Calculated properties

Calculations on a near-interfacial (V_O + 2 H) defect in the a-Al2O3/bixbyite In2O3(001) heterostructure (depth into In2O3 (bixbyite) from interface 1: 0.0 Å) with HSE (remark: one site in one model) yield a net spin polarization N↑ − N↓ in charge state +2 of 0.00 μ_B.

With r²SCAN molecular dynamics, we obtain for the recoil ejection of N from the surface of clean TiN(100) (kick 25° from the outward normal at a random open azimuth to the N atom, which has 5 N-Ti bonds to the surface and is outermost, 0.71 nm² cell at 0 K) (remark: not checked against measurements) an outward kinetic energy of escaped nitrogen (estimated, 11.89 eV recoil) of 0.53 eV and an outward kinetic energy of escaped nitrogen (estimated, 13.26 eV recoil) of 1.88 eV.